K2 Nb1 O6 Ta1 in P4/mmm, +3.6% shear strain between [100] and [001] by PET-OMat-S (machine-learned potential) → strain energy per atom 4.925 meV per atom, shear stress component 3.321 GPa
ordered Hf0.625Zr0.375N in Cm, -2% uniaxial strain along [010] by PBEsol → DOS within ~0.4 eV of EF 0.298 states/eV per atom, tension-positive uniaxial stress -7.595 GPa